Computed values

1. intermetallic Hf₂MnRh (1 1 0) (space group Fm3̄m, no. 225), 6.7 Å thick film: CHGNet 0.3.0 (machine-learned potential) surface energy γ 1.22 J m⁻²
2. intermetallic Cu₄Al₃ (space group R3, no. 146): r²SCAN+SOC electronic DOS in a window of about ±0.4 eV centered on the Fermi energy 0.257 states/eV per atom
3. intermetallic RuPt₆Pd (space group P4/mmm, no. 123), cobalt on the palladium site, 1 out of 4: DFT-r2SCAN (remark: doubtful: the cells may be in different spin or electronic states, so their differences needn't come from the stated change) electronic DOS in a window of about ±0.4 eV centered on the Fermi energy 1.266 states/eV per atom
4. iron fluoride (FeF₂), (001) film, ~10 Å thick, outermost F replaced by Br: DFT-HSE06 net magnetization 1.33 Bohr magnetons per atom
5. cadmium tin zinc telluride (CdSnZn₂Te₄) (space group I4̄, no. 82), gallium on the cadmium site, 1 out of 4: r²SCAN+rVV10 theoretical HOMO-LUMO gap 0.000 eV
6. ZrIrIn5 (space group P4/mmm), Hf substituting for Zr, 1 in 4: r²SCAN+SOC substitutional energy 0.74 eV
7. intermetallic PdAl₂ (space group Fm3̄m, no. 225), indium on the aluminum site, 1 out of 32: DFT-r2SCAN substitutional energy 0.52 eV
8. SrPtAuAl5 (space group Imm2), (100) surface, 10.3 Å film: DFT-HSE06 electronic DOS in a window of about ±0.2 eV centered on the Fermi energy 0.318 states/eV per atom
9. scandium gallium indium oxide (ScGa₂InO₆) (space group C2/c, no. 15): DFT-r2SCAN formation enthalpy -2.49 eV per atom
10. LaBiPbSnO₆ (space group R3, no. 146): DFT-r2SCAN average electron effective mass 0.84 m₀
11. copper germanide (Cu₃Ge) (space group Pm3̄m, no. 221), (3 1 1) slab, 4.4 Å thick film: DFT (LDA) electronic DOS in a window of about ±0.2 eV centered on the Fermi energy 0.244 states/eV per atom
12. scandium gallium aluminum nitride (ScGa₄Al₃N₈) (space group Cm, no. 8), neutral missing aluminum atom (site 1 of 3), cell size N_atoms = 32: TASK (remark: doubtful: the cell, or its vacuum, may be too small for this result) total magnetization of the cell 1 μ_B, highest spin magnetic moment among all atomic sites 0.386 μ_B
13. platinum germanide (Pt₂Ge) (space group P31m, no. 157), nickel on the platinum site (11-fold site), 1 out of 18: DFT-HSE06 substitutional energy 0.39 eV
14. Sr2SbBr, (001) film, about 10 Å thick ({100} on the underlying cubic axes), with P for the outermost Sb: DFT-r2SCAN theoretical minimum vertical band gap 1.538 eV
15. Ga₅AlP₂Sb₄ (space group P1, no. 1), neutral phosphorus-on-antimony antisite defect (next to 4 Ga), 24-atom simulation cell, with respect to the elemental phases: SOGGA11 E_f -0.55 eV
16. ScPS₄ (space group P1̄, no. 2), sheet, 2L: DFT (LDA) E_vac − E_CBM 4.84 eV